Calculated properties

Calculations on bismuth on the lead site in rhombohedral Pb₂TaRuO₆ [R3̄] (1 in 6) with r2SCAN yield a unit-cell edge length a of 5.713 Å, a cell parameter along the c axis of 13.69 Å, an average bond length at the dopant site (12 nearest neighbors) of 2.805 Å and a relative change in volume per atom of 0.750 %.
Calculations on the orthorhombic La₃Pd₃Ge(010) surface [Imm2] (8.6 Å film) with PBEsol yield a density of electronic states g(E) within roughly 0.2 eV on either side of the Fermi level of 0.714 states/eV per atom.